First-principles data

With GW (G₀W₀@PBEsol), we obtain for Cs4PdPtH4 (Cmmm, orthorhombic) a theoretical band gap of 2.17 eV.

With PBEsol+DMFT, we obtain for Nb2Mn3Ge (R-3m, rhombohedral) a theoretical band gap of 0.00 eV.